Compound & Symmetry & System & Functional & Remark & Formation energy [eV per atom] \\
\hline
dimanganese nitride & P6$_{3}$/mmc & - & r2SCAN meta-GGA & - & -0.09 \\
Ga$_{2}$Te$_{2}$ClBr & P$\bar{1}$ & P-1 order with 50% unlike pairs & DFT-LDA & doubtful: it includes the strain energy of another functional's geometry & -0.67 \\